Simulation summary

hybrid DFT (HSE06) gives the H–Mg complex ($\mathrm{H_{i}}$–$\mathrm{Mg_{Al}}$) in α-Al$_{2}$O$_{3}$ (charge +1, spin 1/2, about C1 symmetry, nucleus: Al with 6 O at 1.83 to 1.99 Å, 1.88 Å from the atom with the most spin) (remark: this charge is never the stable one; the isotropic part lacks core polarization) an a$_{iso}$(²⁷Al) of -24.1 MHz and a ²⁷Al dipolar hyperfine coupling b (A$_{∥}$ = a$_{iso}$ + 2b) of 1.10 MHz.